Computed values

According to r²SCAN, sulfur substituting for oxygen (S_{O}) (site 3 of 3) in LiMgInO₃ (space group #44) (1/15 substitution) has a lattice parameter a of 3.119 angstrom, a lattice parameter b of 4.368 angstrom, a lattice constant c of 9.461 angstrom, an average nearest-neighbor distance at the 6-coordinate dopant site of 2.404 angstrom and an atomic volume change ΔΩ/Ω0 of 5.063 %.

According to mBEEF, a (010) slab of ordered In₀.₅Al₀.₅S (space group #46) (9.0 Å slab) has a theoretical direct gap Eg,dir of 2.967 eV.

According to r²SCAN, Y₆Cu₆InGe₂ (space group #12) has a mean Ge–neighbor distance (2 nearest neighbors) of 2.681 angstrom and a mean In–neighbor distance (2 nearest neighbors) of 2.728 angstrom.

According to r²SCAN, Ti4MnFe2Pd (space group P4/mmm) (remark: doubtful: it includes the strain energy of another functional's geometry) has an alloy formation enthalpy from the P4/mmm parent compounds Ti₄Mn₃Pd and Ti₄Fe₃Pd of -4.322 meV atom⁻¹.

According to vdW-DF3-opt2, bromine substituting for tellurium (Br_{Te}) (2-fold site) in a sheet of GeTe (germanium monotelluride) (1/16 substitution) (remark: doubtful: it includes the strain energy of another functional's geometry) has an energy of substitution of -0.5 eV.

According to EAM (force field), a (100) slab of PtPd₅ (space group #12) (6.7 Å slab) has a surface energy of 1.6 J/m2.

According to EAM (force field), the (010) surface of PtNiCu6 (space group C2/m) (3.6 Å film) has a surface energy of 1.9 J/m2.

According to HSE, tantalum substituting for molybdenum (Ta_{Mo}) (site 1 of 3) in Mo₃VS₃Te₅ (space group #1) (1/6 substitution) has a DOS near EF (about ±0.4 eV) of 0.326 states/eV per atom.

At the GGA-PBEsol level, a (110) slab of IrRhGe₄ (space group #141) (4.2 Å slab) shows a surface energy of 1.1 J/m2.

According to GGA-PBEsol, a (101̄0) slab of Ba₂MgF₆ (space group #164) (9.9 Å slab) has a conduction band minimum below the vacuum level of 0.7 eV.

At the optPBE-vdW level, BaAg2Ge2 (space group I4/mmm) shows a DOS near EF (about ±0.2 eV) of 0.369 states/eV per atom.

At the HSE level, a neutral sulfur-site vacancy (v_{S}) (next to 1 Hf and 2 V) in a sheet of Hf₂VS₄Te₂ (calculated in a cell of 27 atoms) shows a work function φ of 5.7 eV.

According to GGA-PBEsol, a (001)-oriented film of Ge₃Te₄ (roughly 12 Å in thickness, outermost Te sites occupied by S) (remark: doubtful) has a DOS near EF (about ±0.2 eV) of 0.414 states/eV per atom.

At the HSE level, the (010) surface of Rb2SrSn2Se4 (space group C2/m) (8.4 Å film) shows a theoretical band gap Eg of 1.9 eV.

According to r²SCAN, a neutral silicon-site vacancy (V_{Si}) (site 1 of 7) in GeSi₅ (space group #21) (supercell of 48 atoms, under silicon-rich conditions) (remark: doubtful) has a defect formation enthalpy ΔHf of 3.9 eV.

According to HSE, the (0001) surface of TiW3 (space group R-3m) (3.7 Å film) has a theoretical band gap Eg of 0.0 eV.

At the LDA level, neutral nitrogen at an interstitial site (Nᵢ) in Ru₂PtAl₃ (space group #65) (supercell size: 24 atoms, reference: pure elements) (remark: doubtful: it includes the strain energy of another functional's geometry) shows a defect formation enthalpy ΔHf of 0.8 eV.

According to r²SCAN, Zr₂Ta₄Mo₂Si₃Ge (space group #5) has an E_f of -0.5 eV/atom.

At the GGA-PBEsol level, LuCu2O4 (space group I41/a) shows an E_f of -1.7 eV/atom.

At the r²SCAN level, a neutral tantalum-site vacancy (V_{Ta}) in HfTaC₂ (space group #166) (supercell size: 28 atoms, reference: pure elements) shows a defect formation enthalpy ΔHf of 6.0 eV.

According to LDA, the (100) surface of PtAu3 (space group I4/mmm) (6.2 Å film) has a DOS near EF (about ±0.2 eV) of 0.448 states/eV per atom.

According to HSE, a neutral sulfur antisite on the silver site (S_{Ag}) in SrLaAgS₂Te (space group #63) (calculated in a cell of 36 atoms) has a theoretical width of the largest electronic gap close to EF of 1.331 eV and a theoretical gap between the highest occupied and lowest unoccupied levels of 0.000 eV.

According to r²SCAN, gallium substituting for molybdenum (Ga_{Mo}) in layered hexagonal MgMoN₂ (Ga doping level: 12.5%) has a lattice parameter a of 2.927 angstrom, a lattice constant c of 10.46 angstrom, an average nearest-neighbor distance at the 6-coordinate dopant site of 2.134 angstrom and an atomic volume change ΔΩ/Ω0 of 0.653 %.

According to rVV10, niobium substituting for platinum (Nb_{Pt}) (site 1 of 2) in VPt₃S₈ (space group #164) (1/9 substitution) (remark: doubtful: the run may have ended in a false, metastable or unconverged electronic or spin state) has a spin polarisation in the vicinity of the Fermi level of 61.72 % and a net spin magnetization integrated over the cell of 4.125 Bohr magnetons.